Relaxed structures from a DFT study of gaseous SbMe2(OiPr); name: isopropoxodimethylantimony

They can include metastable forms and fragments. An ion may have rearranged or come apart. Learned potentials proposed many of the starting structures.

The neutral form of SbMe2(OiPr) (5 C, 13 H, 1 O and 1 Sb atoms, singlet), relaxed in ωB97X-D3(BJ):
20
pbc="F F F"
Sb -1.213 1.119 0.506
C -2.413 -0.646 0.499
H -2.259 -1.172 -0.455
H -3.477 -0.378 0.6
H -2.135 -1.311 1.329
C -2 1.838 -1.334
H -3.073 2.06 -1.226
H -1.475 2.752 -1.646
H -1.861 1.061 -2.098
C 1.271 -1.121 1.335
C 1.506 0.038 0.369
C 2.638 -0.251 -0.608
O 0.337 0.304 -0.398
H 0.474 -0.879 2.059
H 0.964 -2.02 0.777
H 2.182 -1.355 1.909
H 1.775 0.937 0.962
H 3.585 -0.432 -0.075
H 2.398 -1.143 -1.21
H 2.776 0.598 -1.294

The cation of SbMe2(OiPr) (5 C, 13 H, 1 O and 1 Sb atoms, charge +1, doublet), relaxed in ωB97X-D3(BJ):
20
pbc="F F F"
Sb 1.197 -1.052 -0.245
C -0.277 -2.166 -1.269
H -1.092 -2.426 -0.582
H 0.189 -3.077 -1.67
H -0.642 -1.524 -2.085
C 2.75 -0.487 -1.544
H 2.271 -0.099 -2.455
H 3.377 -1.359 -1.769
H 3.338 0.299 -1.052
C -1.163 2.299 0.748
C -0.916 0.805 0.643
C -1.013 0.08 1.977
O 0.427 0.648 0.089
H -0.458 2.756 1.459
H -2.188 2.481 1.103
H -1.044 2.784 -0.231
H -1.621 0.359 -0.081
H -0.846 -1.008 1.864
H -2.016 0.207 2.41
H -0.274 0.479 2.689

The anion of SbMe2(OiPr) (5 C, 13 H, 1 O and 1 Sb atoms, charge -1, doublet), relaxed in ωB97X-D3(BJ):
20
pbc="F F F"
Sb -1.357 1.466 0.609
C -2.395 -0.42 0.833
H -1.882 -1.158 0.197
H -3.448 -0.325 0.526
H -2.364 -0.757 1.882
C -1.94 1.74 -1.451
H -3.035 1.687 -1.556
H -1.598 2.724 -1.809
H -1.453 0.95 -2.041
C 1.222 -1.366 1.078
C 1.393 -0.041 0.311
C 2.645 -0.093 -0.578
O 0.278 0.262 -0.445
H 0.352 -1.299 1.751
H 1.032 -2.187 0.364
H 2.113 -1.619 1.682
H 1.578 0.749 1.086
H 3.563 -0.3 0.004
H 2.529 -0.881 -1.344
H 2.768 0.869 -1.101

The neutral form of SbMe(OiPr) (4 C, 10 H, 1 O and 1 Sb atoms, doublet), relaxed in ωB97X-D3(BJ):
16
pbc="F F F"
Sb 0.542 1.034 1.884
C -0.109 2.997 1.376
H -1.167 2.969 1.078
H 0.488 3.376 0.534
H 0.009 3.671 2.238
C -0.953 -1.75 0.062
C 0.336 -0.986 -0.226
C 0.77 -1.104 -1.682
O 0.156 0.4 0.066
H -0.836 -2.823 -0.158
H -1.772 -1.35 -0.556
H -1.239 -1.645 1.121
H 1.143 -1.402 0.413
H -0.009 -0.687 -2.34
H 0.939 -2.157 -1.959
H 1.701 -0.542 -1.851

The cation of SbMe(OiPr) (4 C, 10 H, 1 O and 1 Sb atoms, charge +1, singlet), relaxed in ωB97X-D3(BJ):
16
pbc="F F F"
Sb -1.055 0.994 1.32
C -0.722 3.028 0.972
H -0.57 3.19 -0.106
H 0.205 3.313 1.498
H -1.556 3.637 1.35
C -0.011 -1.91 0.63
C 0.684 -0.881 -0.24
C 0.428 -1.058 -1.727
O 0.283 0.485 0.108
H 0.358 -2.916 0.383
H -1.102 -1.914 0.459
H 0.189 -1.747 1.703
H 1.768 -0.888 -0.043
H -0.652 -1.041 -1.943
H 0.831 -2.026 -2.058
H 0.922 -0.263 -2.304

The anion of SbMe(OiPr) (4 C, 10 H, 1 O and 1 Sb atoms, charge -1, singlet), relaxed in ωB97X-D3(BJ):
16
pbc="F F F"
Sb 2.472 -0.233 -0.206
C 1.98 1.376 -1.605
H 1.347 2.167 -1.171
H 2.931 1.833 -1.933
H 1.478 0.962 -2.494
C -1.445 -1.724 0.811
C -0.332 -0.672 0.766
C -0.901 0.728 0.515
O 0.586 -1.046 -0.224
H -2.186 -1.5 1.6
H -1.014 -2.719 1.001
H -1.967 -1.76 -0.161
H 0.163 -0.651 1.762
H -1.65 1.006 1.28
H -0.085 1.466 0.54
H -1.376 0.768 -0.481
